First-principles data

We ran r2SCAN on Ag2SnBi in P4/mmm and found that its shortest Ag–Ag bond length is 2.94 Å, its nearest-neighbour Ag–Sn distance is 3.06 Å and its nearest-neighbour Ag–Bi distance is 3.22 Å.
When Ba2InSn in P21/m is calculated with r2SCAN, the computed smallest valence-to-conduction band separation at the same k-point is 0.33 eV and the computed band gap including spin-orbit coupling is 0.19 eV.
When Bi₂ScAlO₆ in P2₁/c is calculated with r2SCAN, the second-order elastic constant C46 is -4.0 GPa.
When Mg₂AgAl₃ in P6₃/mmc is calculated with r2SCAN, the shear modulus is 33.3 GPa, the Young's modulus is 87.1 GPa, the Poisson's coefficient ν is 0.31, the ρ is 3.64 g/cm^3, the incompressibility K is 75.2 GPa and the universal elastic anisotropy index is 0.24.
When Sr₂Ca₂Bi₂O in I4/mmm is calculated with r²SCAN+rVV10, the Bader volume averaged over Sr sites is 21.2 Å³, the Bader volume averaged over Ca sites is 13.9 Å³, the Bader volume averaged over Bi sites is 55.2 Å³ and the Bader volume averaged over O sites is 17.4 Å³.
When Cr₂Pd₉Sb in P4/mmm is calculated with r2SCAN, the Sb 5p PDOS per atom integrated over occupied states is 3.0 and the EF-referenced center of mass of the occupied Sb 5p partial DOS is -4.98 eV.
We ran r2SCAN on La₂Al₄O₉ in Pbam and found that its shear modulus is 75.1 GPa, its Young's modulus is 190 GPa, its Poisson's coefficient ν is 0.27, its ρ is 4.84 g/cm^3, its incompressibility K is 136 GPa and its universal elastic anisotropy index is 0.31.
When CaPdGa₅ in P4/mmm is calculated with r2SCAN, the mean atoms-in-molecules (AIM) charge on Ca is 1.26 e, the mean atoms-in-molecules (AIM) charge on Pd is -0.96 e and the mean atoms-in-molecules (AIM) charge on Ga is -0.06 e.
We ran r²SCAN+U on CdCo₂F₆ in P3̄1m and found that its largest sphere-integrated spin magnetic moment is 2.65 Bohr magnetons.
We ran r2SCAN on TlAgBaF₆ in P312 and found that its Tl 6s PDOS per atom integrated over occupied states is 0.6, its centre of gravity of the occupied Tl 6s states with respect to the top of the valence band is -6.48 eV, its Tl 6p PDOS per atom integrated over occupied states is 0.5, its centre of gravity of the occupied Tl 6p states with respect to the top of the valence band is -4.47 eV, its Ag 4d PDOS per atom integrated over occupied states is 10 and its centre of gravity of the occupied Ag 4d states with respect to the top of the valence band is -0.60 eV.
When TaFe₂Al₅ in I4/mmm is calculated with r2SCAN, the ρ is 6.31 g/cm^3.
When MgTiNi₂Sn₂ in R3m is calculated with r2SCAN, the reflectance at 450 nm is 51 %, the reflectance at 550 nm is 50 %, the reflectance at 633 nm is 49 % and the reflectance at 650 nm is 48 %.
We ran r²SCAN+U on FePtO₂ in R3̄m and found that its ΔEf is -1.14 eV per atom.
We ran r²SCAN+rVV10 on C₁₃H₁₄BN₃O in P1 and found that its shear modulus is 5.6 GPa, its Young's modulus is 14.4 GPa, its Poisson's coefficient ν is 0.28, its ρ is 1.29 g/cm^3, its incompressibility K is 10.7 GPa and its universal elastic anisotropy index is 1.3.
When Sr₃Sc₂Bi₄ in C2/m is calculated with r²SCAN+rVV10, the volume is 34.6 Å³/atom.
We ran r²SCAN+U on CsNa₂CeI₆ in R3 and found that its centre of gravity of the occupied I 5p states with respect to the top of the valence band is -1.36 eV.